DFT results

Ag2In4BiSbTe4 in C222
functional: PBE0
calculated bandgap: 0.77 eV

C12H10S2 in P21/c
functional: SCC-DFTB+LJ (tight binding)
calculated E_g (direct): 2.652 eV

Ti2TaSe6 in C2/m, -3.6% equibiaxial strain in (001)
functional: rVV10
N(E) within ~0.2 eV of E_F: 0.468 states/eV per atom
strain energy per atom: 11.96 meV per atom
half-trace of the in-plane stress tensor (compression negative): -2.114 GPa

Mn2S3 in R-3c, -1.5% biaxial strain in the (0001) plane
functional: PBEsol
a: 5.598 Å
lattice constant c: 15.76 Å
calculated density: 4.798 g/cc
average nearest-neighbour interatomic distance: 2.255 Å
d_min(Mn–first shell): 2.255 Å
longest center-to-vertex distance in the Mn coordination polyhedron: 2.298 Å

AgNi7 in Fmm2
functional: PET-OMat-S (machine-learned potential)
formation energy per atom: 0.16 eV per atom

NiTiGe in P-6m2
functional: LDA
mean atomic volume: 13.1 A^3/atom

Cd2InVAs4 in I-4, +0.75% biaxial strain in the (001) plane
functional: PET-OMat-S (machine-learned potential)
mean atomic volume: 27.4 A^3/atom

Rh4CoSi2 in R-3m
functional: PBEsol
elastic tensor component C13: 168.4 GPa
elastic tensor component C33: 337.9 GPa
elastic tensor component C44: 97.46 GPa
highest spin magnetic moment among all atomic sites: 1.726 μB
ν_VRH: 0.329
longitudinal sound velocity v_l (polycrystalline): 6.102 km/s

SnFeMn in Pnma
functional: SevenNet-l3i5 (machine-learned potential)
Voigt–Reuss–Hill shear modulus: 50.84 GPa
Young's modulus (Voigt–Reuss–Hill average): 135.1 GPa
ν_VRH: 0.329
longitudinal sound velocity v_l (polycrystalline): 4.902 km/s
aggregate shear-wave velocity V_S: 2.474 km/s
Debye temperature from elastic constants: 332.7 K

NbHfCdC in P2/m
functional: r²SCAN
Debye temperature from elastic constants: 353.5 K

AuAg2KS2 in C2/c
functional: r²SCAN
electron band mass: 0.41 m₀

Au2Ta2C in R-3m
functional: PBEsol
elastic tensor component C33: 330.5 GPa
elastic tensor component C44: 84.08 GPa
ν_VRH: 0.365
longitudinal sound velocity v_l (polycrystalline): 4.168 km/s
aggregate shear-wave velocity V_S: 1.923 km/s
Debye temperature from elastic constants: 261.3 K